PbFCl-type NdSF by LDA -> magnetization M 1.00 μB/atom
rhombohedral CsOsF6 (space group R-3m) by rVV10 -> magnetization M 0.38 μB/atom
rhombohedral Mn2O3 (space group R-3c) by HSE -> magnetization M 0.00 μB/atom
β-Mn2V2O7 (space group C2/m), -1.6% (001) biaxial strain by GAM -> magnetization M 0.91 μB/atom
tetragonal Hf3Co2Cu2 (space group I4/mmm), at 3 GPa by r²SCAN (remark: doubtful: two programs disagree under PBEsol) -> magnetization M 0.28 μB/atom
hexagonal VAg3 (space group P6_3/mmc) by rSCAN -> magnetization M 0.00 μB/atom
Fe2Ni (space group P-3m1), -3% biaxial strain in the (11-20) plane, other dimensions held by LDA -> magnetization M 1.38 μB/atom
cubic VO2 (space group Pa-3), constrained to the SnO2 lattice by HSE -> magnetization M 0.33 μB/atom